GGA-PBEsol run on ZrTiN2 [P4/mmm], (110) surface, 8.8 Å film finished: average nearest-neighbor distance ⟨d_NN⟩ = 2.100 Å, slab thickness d between the centres of the outermost atoms = 6.754 Å, shortest interatomic distance = 1.964 Å
GGA-PBE run on Sr2InSbN4 [C2/m], (100) surface, 17.4 Å film finished: average nearest-neighbor distance ⟨d_NN⟩ = 2.308 Å, slab thickness d between the centres of the outermost atoms = 16.60 Å, shortest interatomic distance = 2.118 Å
GGA-PBEsol run on InBAs2 [P3m1], (11-20) surface, 5.6 Å film finished: average nearest-neighbor distance ⟨d_NN⟩ = 2.194 Å, slab thickness d between the centres of the outermost atoms = 4.474 Å, shortest interatomic distance = 2.019 Å
GGA-PBE run on ZnLaSbO [P4/nmm], (100) face, slab thickness = 4.2 Å finished: average nearest-neighbor distance ⟨d_NN⟩ = 2.436 Å, slab thickness d between the centres of the outermost atoms = 3.301 Å, shortest interatomic distance = 2.239 Å
GGA-PBEsol run on PbSb2O6-type calcium metaantimonate, (11-20) face, slab thickness = 7.9 Å finished: average nearest-neighbor distance ⟨d_NN⟩ = 1.995 Å, slab thickness d between the centres of the outermost atoms = 7.227 Å, shortest interatomic distance = 1.865 Å
GGA-PBE run on fluorite cadmium fluoride, (111) face, slab thickness = 19.0 Å finished: average nearest-neighbor distance ⟨d_NN⟩ = 2.379 Å, slab thickness d between the centres of the outermost atoms = 17.51 Å, shortest interatomic distance = 2.378 Å
GGA-PBE run on RhTaS4, two-dimensional (2D) nanosheet finished: average nearest-neighbor distance ⟨d_NN⟩ = 2.388 Å, thickness excluding van der Waals radii = 3.248 Å, unit-cell parameter a = 3.465 Å, lattice parameter b = 11.45 Å, S–neighbour distance averaged over the 3 closest atoms = 2.437 Å
GGA-PBEsol run on osmium diantimonide, (100) surface slab, t ≈ 9 Å, outermost Sb atoms replaced with P finished: average nearest-neighbor distance ⟨d_NN⟩ = 2.421 Å, thickness excluding van der Waals radii = 7.514 Å, distance from a substituent to the closest unsubstituted atom of the slab = 2.175 Å
GGA-PBE run on AlTi2As [Imm2], (100) face, slab thickness = 5.1 Å finished: average nearest-neighbor distance ⟨d_NN⟩ = 2.552 Å, slab thickness d between the centres of the outermost atoms = 3.869 Å, shortest interatomic distance = 2.501 Å
LDA run on zirconium silicate [I41/amd], (110) face, slab thickness = 7.0 Å finished: average nearest-neighbor distance ⟨d_NN⟩ = 1.716 Å, slab thickness d between the centres of the outermost atoms = 6.502 Å, shortest interatomic distance = 1.625 Å
GGA-PBEsol run on Sn2Ir [Fm-3m], (111) face, slab thickness = 11.0 Å finished: average nearest-neighbor distance ⟨d_NN⟩ = 2.732 Å, slab thickness d between the centres of the outermost atoms = 9.198 Å, shortest interatomic distance = 2.708 Å
GGA-PBE run on PdTa2S3Te2Se, sheet finished: average nearest-neighbor distance ⟨d_NN⟩ = 2.507 Å, thickness excluding van der Waals radii = 4.163 Å, unit-cell parameter a = 3.346 Å, lattice parameter b = 18.95 Å, Se–neighbour distance averaged over the 3 closest atoms = 2.570 Å, Te–neighbour distance averaged over the 3 closest atoms = 2.858 Å